Calculated properties

Calculations on the (101) facet of Ca₂SiO₄ (P4/mmm) with DFT-r2SCAN yield a specific surface energy of 1.29 J m-2.
Calculations on the (221) facet of tetragonal Mo₂NiB₂ (no spin) with DFT-r2SCAN yield a specific surface energy of 3.31 J m-2.
Calculations on the (011) facet of Er₆CoBr₁₀ (P1̄) with r2SCAN+rVV10 yield a specific surface energy of 0.25 J m-2.
With DFT-r2SCAN, we obtain for the (103) facet of ZrFeCo₄Al₂ (I4₁/amd) a specific surface energy of 2.38 J m-2.
With DFT-r2SCAN, we obtain for the (100) facet of Mn₂PdGa₈ (P4/mmm) a specific surface energy of 1.17 J m-2.
With DFT-r2SCAN, we obtain for the (118) facet of Mn₂Ir (I4₁/amd) a specific surface energy of 2.19 J m-2.
With DFT-r2SCAN, we obtain for the (010) facet of NiTh₃N₂ (Cmcm) (no spin) a specific surface energy of 1.04 J m-2.
Calculations on the (101̄3) facet of MgIBr (P3m1) with r2SCAN+rVV10 yield a specific surface energy of 0.21 J m-2.
With DFT-r2SCAN, we obtain for the (211) facet of HfZn (Pm3̄m) a specific surface energy of 2.05 J m-2.
Calculations on the (001) surface of Ca3La2Fe2Nb2As2N6S (I4/mmm) with DFT-PBEsol yield a specific surface energy of 0.64 J m-2.
With DFT-r2SCAN, we obtain for the (102) facet of Y₂CrNiSi₄ (Pmmn) a specific surface energy of 1.59 J m-2.
Calculations on the (20-1) surface of SnTeSe (P21/m) with r2SCAN+rVV10 yield a specific surface energy of 0.30 J m-2.
Calculations on the (011̄5) facet of ordered Zr₀.₅Ti₀.₅Mn₂ (R3m) with DFT-r2SCAN yield a specific surface energy of 2.07 J m-2.
With DFT-r2SCAN, we obtain for the (011) facet of Mn(N₂H₄)(SO₄) (Pccn) a specific surface energy of 0.48 J m-2.
Calculations on the (112) facet of Ti₃Ir₈Ga (P4/mmm) with DFT-r2SCAN yield a specific surface energy of 2.65 J m-2.
With DFT-r2SCAN, we obtain for the (101) surface of Y2CrC2 (Pnma) a specific surface energy of 1.26 J m-2.